## Hf3Lu4O12 in No. 2, (100) facet, 12.0 Å thin film
DFT-HSE06 results
conduction band minimum below the vacuum level: 1.56 eV

## CaSi3 in No. 139, Al_Si center (site 2 of 2), 1-in-48 replacement
r2SCAN+D3(BJ)-ATM results
energy of substitution: 0.01 eV

## CsPbCl2Br in P4/mbm
DFT-PBEsol results
lowest zone-center optical phonon frequency (negative if imaginary): 17.90 1/cm

## InSnSb in P63mc, (11-20) surface, 4.2 Å film
DFT (LDA) results
electron work function: 4.46 eV

## VTaB3 in No. 63
OFR2 results
DOS within ~0.2 eV of EF: 0.333 states/eV per atom

## In3Au3Sb in No. 148, Sn_In center, 1-in-12 replacement
DFT-r2SCAN results
remark: doubtful: it includes the strain energy of another functional's geometry
energy of substitution: 0.32 eV

## Ru2CaBa3O8Cl in No. 12, pair in the close arrangement
DFT-r2SCAN results
DOS within ~0.4 eV of EF: 0.548 states/eV per atom

## monoclinic CoSb2
DFT-r2SCAN results
DOS within ~0.4 eV of EF: 0.218 states/eV per atom

## Co3PtNi3 in P63/m
DFT-HSE06 results
remark: doubtful: it includes the strain energy of another functional's geometry
E_form: -0.16 eV per atom

## Ru4SrSb12 in No. 204, As_Sb center, 1-in-24 replacement
DFT-r2SCAN results
energy of substitution: 0.03 eV

## PdTeO3 in No. 11, freestanding sheet, 1 ML
r2SCAN+rVV10 results
nearest-neighbor distance averaged over all atoms: 1.912 angstrom
thickness excluding van der Waals radii: 4.329 angstrom
lattice parameter a: 3.840 angstrom
cell parameter along the b axis: 6.377 angstrom

## PdNb2S4Se2 in C2/m, sheet, 1 layer
r2SCAN+D3(BJ)-ATM results
E_form: -0.90 eV per atom

## TaTe4I in P-1, sheet, 1 layer
r2SCAN+D3(BJ) results
computed band gap Eg: 0.72 eV

## Rh3Ti, (111) slab, approximately 13 Å thick, with Ir on the outermost Rh sites
DFT-HSE06 results
computed band gap Eg: 0.00 eV

## GaNiLa2O6 in No. 12, Va_O (q = 0) center (site 2 of 2), supercell size: 40 atoms
DFT-PBEsol results
largest atomic spin magnetic moment: 1.257 μ_B

## K2MnI5 in I4mm, (100) surface, 8.3 Å film
vdW-DF results
remark: doubtful: it includes the strain energy of another functional's geometry
surface energy γ: 0.15 J m⁻²

## Ga6YCa2 in No. 191, (10-10) facet, 6.3 Å thin film
DFT-PBEsol results
electron work function: 3.91 eV

## Co3Ta2Si in No. 194, (10-10) facet, 4.2 Å thin film
DFT-PBEsol results
DOS within ~0.2 eV of EF: 1.450 states/eV per atom

## PbO in No. 186, freestanding sheet, 2-layer
r2SCAN+rVV10 results
remark: doubtful
E_vac − E_VBM: 4.64 eV

## CuTa3 in No. 223, Nb_Ta center, 1-in-24 replacement
r2SCAN+SOC results
DOS within ~0.4 eV of EF: 1.089 states/eV per atom

## D024 Pt3Ti, Cd_Ti center (site 2 of 2), 1-in-8 replacement
PET-OMat-S (machine-learned potential) results
energy of substitution: 2.38 eV

## Sn3Pd4Sr2As in No. 115, Va_Sn (q = 0) center (5-fold site), 30-atom cell, μi = μi(pure element)
DFT-HSE06 results
remark: doubtful: it includes the strain energy of another functional's geometry
formation enthalpy: 1.77 eV

## CuPdLaCa in No. 6
HISS results
atomic volume: 25.4 A^3/atom

## TaLi8O6 in No. 148
DFT-PBEsol results
DOS within ~0.4 eV of EF: 0.342 states/eV per atom

## PdZrTe4 in No. 164, Ti_Zr center, 1-in-4 replacement
r2SCAN+rVV10 results
lattice parameter a: 3.992 angstrom
lattice constant c: 12.06 angstrom
avg. dopant–NN distance (6 neighbors): 2.823 angstrom
lattice volume change on a per-atom basis: -1.282 %

## TiW3O8 in P2
DFT-r2SCAN results
average distance from W to its 6 nearest neighbors: 2.016 angstrom
average distance from Ti to its 6 nearest neighbors: 2.005 angstrom

## MoNb2Ta2Se10 in No. 160, Va_Se (q = 0) center (site 8 of 10), supercell size: 45 atoms
r2SCAN+D3(BJ)-ATM results
DOS within ~0.4 eV of EF: 0.531 states/eV per atom

## Ga2Ni4Y2Sr in No. 12, (010) facet, 4.1 Å thin film
DFT-PBEsol results
DOS within ~0.2 eV of EF: 0.562 states/eV per atom

## Bi3Ca5 in No. 193, Cd_Bi center, 1-in-12 replacement
DFT-r2SCAN results
energy of substitution: 2.09 eV

## Ni2ZnLi3Na3O6 in No. 157
DFT (LDA) results
remark: doubtful: it includes the strain energy of another functional's geometry
E_form: -1.62 eV per atom

## Ca2BiAs in P4/mmm, neutral Bi-on-As antisite, 32-atom cell, from the pure elements
DFT-PBEsol results
remark: doubtful
formation enthalpy: 0.69 eV

## Al2NiIr2Ru3 in No. 123
SevenNet-0 (machine-learned potential) results
elastic tensor component C44: 89.77 GPa
Poisson's ratio (Hill): 0.367
longitudinal wave velocity of the polycrystalline aggregate: 5.100 km/s
transverse elastic wave velocity in the polycrystal: 2.334 km/s
ΘD (elastic): 327.6 K